When monoclinic BeMgO3Zn (#4) is calculated with r2SCAN, the heat of formation is -2.47 eV/atom. We ran r2SCAN on rhombohedral Al3Mn5V8 (#160) and found that its ρ_calc is 5.74 g/cm³, its cohesion energy is 4.25 eV/atom and its total DOS at the Fermi energy is 0.79 per eV per atom. When monoclinic BIn (#10) is calculated with r2SCAN, the volume is 17.2 Å^3/atom. We ran r2SCAN on rhombohedral Bi10CoLa13PdTe3 (#146) and found that its B0 is 53 GPa.